DFT results

Cu2Sb-type MnAlGe (100) surface, 9.6 Å slab by GGA-PBEsol → total magnetic moment per atom 0.74 μ_B/atom
FePd2Ni4 (C2/m), (100) surface, 8.5 Å film by r²SCAN → total magnetic moment per atom 1.00 μ_B/atom